Simulation summary

gaseous As(NHMe)3, name: tris(methylamino)arsine by G0W0@ωB97X-D3(BJ)//ωB97X-D3(BJ) (remark: not checked against measurements) → electron binding energy of occupied level 16, numbered downward from the highest with degenerate levels taken together 21.4 eV, electron binding energy of occupied level 17, numbered downward from the highest with degenerate levels taken together 22.1 eV, electron binding energy of occupied level 18, numbered downward from the highest with degenerate levels taken together 26.7 eV, electron binding energy of occupied level 19, numbered downward from the highest with degenerate levels taken together 27.7 eV
gaseous AsCl2(OiPr), name: dichloro(isopropoxy)arsine by G0W0@ωB97X-D3(BJ)//ωB97X-D3(BJ) (remark: not checked against measurements) → electron binding energy of occupied level 16, numbered downward from the highest with degenerate levels taken together 20.5 eV, electron binding energy of occupied level 17, numbered downward from the highest with degenerate levels taken together 22.8 eV, electron binding energy of occupied level 18, numbered downward from the highest with degenerate levels taken together 24.8 eV, electron binding energy of occupied level 19, numbered downward from the highest with degenerate levels taken together 25.0 eV, electron binding energy of occupied level 20, numbered downward from the highest with degenerate levels taken together 26.0 eV, electron binding energy of occupied level 21, numbered downward from the highest with degenerate levels taken together 31.6 eV